Simulation summary

r2SCAN meta-GGA run on hafnium-doped R3m InGaZnO4 with a dopant concentration of 3.1×10²¹ cm⁻³ (25% of the zinc sites), crystal with Ga and Zn in separate layers, periodic array of neutral dopants, at the undoped r2SCAN lattice, no spin-orbit coupling (remark: the same calculation in HSE06 missed its lab check) finished: Burstein–Moss shift of the undoped host at the same electron concentration in the rigid-band approximation = 2.686 eV, rigid-band electron optical effective mass of the undoped host at equal carrier density = 0.797 m₀, unscreened free-carrier plasma energy from rigid filling of the undoped host's conduction bands to the same electron concentration = 3.26 eV
r2SCAN meta-GGA run on β-Ga2O3 (C2/m) with I on 2.78% of the O sites (1.6×10²¹ cm⁻³), periodic array of neutral dopants, site beside 3 Ga (1 of them tetrahedral), at the undoped r2SCAN lattice, no spin-orbit coupling (remark: the same calculation in HSE06 missed its lab check; forms that distort the whole host were lower) finished: Burstein–Moss shift of the undoped host at the same electron concentration in the rigid-band approximation = 1.370 eV, rigid-band electron optical effective mass of the undoped host at equal carrier density = 0.485 m₀, unscreened free-carrier plasma energy from rigid filling of the undoped host's conduction bands to the same electron concentration = 2.12 eV
TASK on r2SCAN geometries run on Si-doped ZnO (P63mc, 6.25% of Zn sites substituted, 2.6×10²¹ cm⁻³), periodic array of neutral dopants, at the undoped r2SCAN lattice, no spin-orbit coupling (remark: the same calculation in HSE06 missed its lab check) finished: Burstein–Moss shift of the undoped host at the same electron concentration in the rigid-band approximation = 2.733 eV, rigid-band electron optical effective mass of the undoped host at equal carrier density = 0.668 m₀, unscreened free-carrier plasma energy from rigid filling of the undoped host's conduction bands to the same electron concentration = 3.31 eV
LAK on r2SCAN geometries run on GaAs (F-43m) with Ge on 3.12% of the Ga sites (6.9×10²⁰ cm⁻³), periodic array of neutral dopants, at the undoped r2SCAN lattice, no spin-orbit coupling (remark: the same calculation in HSE06 missed its lab check) finished: Burstein–Moss shift of the undoped host at the same electron concentration in the rigid-band approximation = 0.644 eV, rigid-band electron optical effective mass of the undoped host at equal carrier density = 0.212 m₀, unscreened free-carrier plasma energy from rigid filling of the undoped host's conduction bands to the same electron concentration = 2.11 eV
LAK on r2SCAN geometries run on InGaZnO4 (R3m) with Sc on 25% of the Zn sites (3.1×10²¹ cm⁻³), crystal with Ga and Zn in separate layers, periodic array of neutral dopants, at the undoped r2SCAN lattice, no spin-orbit coupling (remark: the same calculation in HSE06 missed its lab check) finished: Burstein–Moss shift of the undoped host at the same electron concentration in the rigid-band approximation = 1.960 eV, rigid-band electron optical effective mass of the undoped host at equal carrier density = 0.646 m₀, unscreened free-carrier plasma energy from rigid filling of the undoped host's conduction bands to the same electron concentration = 2.56 eV
r2SCAN meta-GGA run on Ge-doped GaAs (F-43m, 3.4×10²⁰ cm⁻³, 1.56% of As sites substituted), periodic array of neutral dopants, at the undoped r2SCAN lattice, no spin-orbit coupling (remark: the same calculation in HSE06 missed its lab check) finished: increase in the optical absorption threshold energy = 0.239 eV, optical m* for p-type carriers = 0.408 m₀, unscreened plasma frequency = 1.08 eV
HSE06 on r2SCAN geometries run on GaN (P63mc) with Zn on 2.08% of the Ga sites (9.2×10²⁰ cm⁻³), periodic array of neutral dopants, at the undoped r2SCAN lattice, no spin-orbit coupling (remark: this method missed its lab check) finished: increase in the optical absorption threshold energy = 0.127 eV, optical m* for p-type carriers = 1.41 m₀, unscreened plasma frequency = 0.945 eV
LAK on r2SCAN geometries run on niobium-doped R3m InGaZnO4 with a dopant concentration of 3.1×10²¹ cm⁻³ (25% of the zinc sites), crystal with Ga and Zn in separate layers, periodic array of neutral dopants, at the undoped r2SCAN lattice, no spin-orbit coupling (remark: the same calculation in HSE06 missed its lab check) finished: Burstein–Moss shift of the undoped host at the same electron concentration in the rigid-band approximation = 1.960 eV, rigid-band electron optical effective mass of the undoped host at equal carrier density = 0.646 m₀, unscreened free-carrier plasma energy from rigid filling of the undoped host's conduction bands to the same electron concentration = 2.56 eV
LAK on r2SCAN geometries run on crystalline InAs (F-43m) containing 6.25 C_As impurities per hundred As sites (1.1×10²¹ cm⁻³), periodic array of neutral dopants, at the undoped r2SCAN+rVV10 lattice, no spin-orbit coupling (remark: the same calculation in HSE06 missed its lab check) finished: Burstein–Moss shift of the undoped host at the same hole concentration in the rigid-band approximation = 0.534 eV, optical effective mass of the undoped host at the same hole concentration in the rigid-band approximation = 0.516 m₀, bare plasma frequency ωp of the pristine host under rigid-band p-type doping to the same carrier density = 1.72 eV
TASK on r2SCAN geometries run on crystalline GaAs (F-43m) containing 6.25 Si_Ga impurities per hundred Ga sites (1.4×10²¹ cm⁻³), periodic array of neutral dopants, at the undoped r2SCAN lattice, no spin-orbit coupling (remark: the same calculation in HSE06 missed its lab check) finished: Burstein–Moss shift of the undoped host at the same electron concentration in the rigid-band approximation = 0.910 eV, rigid-band electron optical effective mass of the undoped host at equal carrier density = 0.239 m₀, unscreened free-carrier plasma energy from rigid filling of the undoped host's conduction bands to the same electron concentration = 2.82 eV
HSE06 on r2SCAN geometries run on In2O3:Si (Ia-3, [Si] = 9.5×10²⁰ cm⁻³, 3.12% of In sites), periodic array of neutral dopants, site beside 6 O, at the undoped r2SCAN lattice, site symmetry -3, no spin-orbit coupling (remark: this method missed its lab check; another form is close in energy, and other methods may prefer it) finished: Burstein–Moss shift of the undoped host at the same electron concentration in the rigid-band approximation = 1.213 eV, rigid-band electron optical effective mass of the undoped host at equal carrier density = 0.375 m₀, unscreened free-carrier plasma energy from rigid filling of the undoped host's conduction bands to the same electron concentration = 1.87 eV
LAK on r2SCAN geometries run on SnO2 (P42/mnm) with W on 6.25% of the Sn sites (1.7×10²¹ cm⁻³), periodic array of neutral dopants, at the undoped r2SCAN lattice, no spin-orbit coupling (remark: the same calculation in HSE06 missed its lab check; dopant states pin the Fermi level, so the carrier count is an estimate) finished: Burstein–Moss shift of the undoped host at the same electron concentration in the rigid-band approximation = 1.002 eV, rigid-band electron optical effective mass of the undoped host at equal carrier density = 0.352 m₀, unscreened free-carrier plasma energy from rigid filling of the undoped host's conduction bands to the same electron concentration = 1.52 eV